Calculated properties

HSE06 gives interstitial hydrogen near the interfaces of Si3N4 with the two polar faces of GaN (3.7 Å into the GaN from interface 1, the Ga face, (0001), of GaN against Si3N4, bonded to 1 N at charge +1, bonded to 2 Ga at charge -1) (remark: one site in one model; one charge is only metastable; the H stays a proton, with its electrons on the stack's own atoms; this method missed its lab check) an Et − Ev (+1/0), GaN of 3.27 eV, a depth of the (+1/0) level below the GaN conduction band minimum of -0.06 eV, a Fermi level above the amorphous Si3N4 VBM at which charge states +1 and 0 have equal formation energy of 2.71 eV and a conduction band minimum of amorphous Si3N4 minus the (+1/0) charge transition level of 1.73 eV. r2SCAN gives the complex formed by the H interstitial and a Se monovacancy in zinc blende ZnSe (charge -1, C2v symmetry, local vibrational mode: the 2nd highest of 3, a bend or wag of H across its bonds to Zn and Zn) (remark: the cell may be too small) a H→D isotope shift of the defect's harmonic vibrational frequency of -193.8 1/cm and a ν(H)/ν(D) (harmonic, H → D at the defect) of 1.405. r2SCAN gives an O atom (bonded to 1 Ga and 3 Zn; 3.20 Å from the defect) at an O vacancy holding one H (charge +1; as H on metal; the missing O was bonded to 3 Ga; nearest metals Ga at 1.8 Å, Ga at 1.9 Å, Ga at 2.5 Å, Zn at 3.4 Å and Zn at 3.6 Å) in a-Ga-Zn-O (cation ratio Ga:Zn = 1:2) (remark: not checked against measurements; a learned potential made the glass; includes a lasting rearrangement of the glass; without the cell's charged background, about 0.2 eV higher per unit of positive charge; with the core hole its sign may differ) an initial-state O 1s core-level shift (CLS) from the mean O binding energy in the defect-free film of 0.36 eV and an O 1s binding energy shift in the initial-state approximation, relative to the same atom without the defect of 0.35 eV. DD-PBE0 on HSE06 geometries gives Ga on As's site next to N on As's site in zinc-blende GaAs (space group F-43m) (charge +1, spin 1/2, about C1 symmetry, nucleus: Ga with 1 N at 2.03 Å, 1 Ga at 2.46 Å and 2 As at 2.54 to 2.58 Å, 2.46 Å from the atom with the most spin) an integrated spin magnetization in the atom's Voronoi volume of 0.041 electrons. r2SCAN+rVV10//rev-vdW-DF2 predicts that the reaction cyclo[CH(O)CHCHCHCHCH]* + O* → cyclo[CCHCH(O)CHCHCH]* + OH* on W(110) (remark: the same calculation in rev-vdW-DF2 missed its lab check) has a barrier height from the separately adsorbed reactants of 1.65 eV. rev-vdW-DF2 predicts that the band of the symmetric N-H stretch of weakly hydrogen-bonded NH2 bonded to Si (one mode per cell) at the reacting site after the step N-H* + Si(nPr)(OMe)3 → N-Si(nPr)(OMe)2* + MeOH on β-Si3N4(0001) with 6.0 NH2 and 6.0 NH per nm² (1.5 nm² cell) (remark: not checked against measurements; the product may have lower forms) has an IR intensity per cell with the field normal to the surface of 4.4 km/mol. r2SCAN gives V_O–S complex near the a-La2O3/a-SiO2 interface (1.8 Å into the amorphous La2O3 from interface 1) (remark: one site in one model; a metastable level in HSE06; the glass itself may hold the carrier; the defect moves or rebonds away from this site; includes a wider rearrangement of the stack; an unsure charge correction; its depth differs with its charge; the same calculation in HSE06 missed its lab check) a Fermi level above the amorphous La2O3 VBM at which charge states +5 and +4 have equal formation energy of 0.69 eV and a Fermi level above the amorphous La2O3 VBM at which charge states +3 and +2 have equal formation energy of 0.32 eV. ωB97M-V//r2SCAN+rVV10 gives the reaction TiH2* + 2 F* → Ti vacancy + TiH2F2(g) at a top Ti atom (originally bonded to 4 O and 2 F) on fluorinated anatase TiO2(101), with 10.3 F per nm² (1.16 nm² cell) (remark: not checked against measurements; a state may be metastable) an E_des of the etch product of 4.17 eV. transition-state theory on rev-vdW-DF2//r2SCAN+rVV10 gives the etch step (*Si)(*SiH)2Si• + CH3Cl(g) → (*Si)(*SiH)2SiCl + CH3(g) (the dangling bond taking Cl from CH3Cl) on Si(110), with one H on each top Si atom (1.25 nm² cell) (remark: r2SCAN+rVV10 missed its lab check on barriers; semilocal DFT tends to lower or remove radicals' barriers) a log10 of the forward rate per vacant site (s⁻¹) from the gas at a reactant partial pressure of 1 Torr and 25 °C of 3.0, a log10 of the forward rate per vacant site (s⁻¹) from the gas at a reactant partial pressure of 1 Torr and 250 °C of 3.1, a log10 of the forward rate per vacant site (s⁻¹) from the gas at a reactant partial pressure of 1 Torr and 600 °C of 3.4, a log10 of the rate constant in s⁻¹ for passage from the adsorbed state through the TS at 25 °C of 9.5 and a log10 of the rate constant in s⁻¹ for passage from the adsorbed state through the TS at 250 °C of 10.7. RPBE predicts that Ta-for-Al substitution at the Σ5 (310)[001] symmetric tilt grain boundary in RhAl of CsCl type (one solute atom per 0.84 nm²) (remark: not checked against measurements) has an energy change on moving the solute from a substitutional site in bulk RhAl to the most stable segregation site of -0.90 eV. TASK on r2SCAN+rVV10 geometries predicts that a shorted capacitor of polar (Pca21) Hf0.5Zr0.5O2 (001) between O-ended RuO2(100) electrodes (8 cation planes thick, ordered alloy, rutile RuO2 strained to fit the film, abrupt single-domain model, polarization counted from cubic fluorite, with 1/2 N added for each outermost cation at its top interface) (remark: not checked against measurements; sensitive to spin; such voltages were far off in lab checks, mostly with the wrong sign) has a (φn^top − φn^bottom)/e at zero displacement field of 0.71 V. r2SCAN predicts that the complex formed by a Se monovacancy and substitutional N on the Se site in 2H-WSe2 (space group P6_3/mmc) (2H polytype, at the measured lattice, charge 0, C1 but nearly C3v symmetry, atom: the defect's N, with 3 W as neighbours) has an on-site force constant along the stiffest axis (all other atoms fixed) of 24.5 eV/Å², a second-largest eigenvalue of the single-atom Hessian (all other atoms frozen) of 24.2 eV/Å² and a smallest eigenvalue of the on-site force-constant matrix with all other atoms held fixed of 8.95 eV/Å².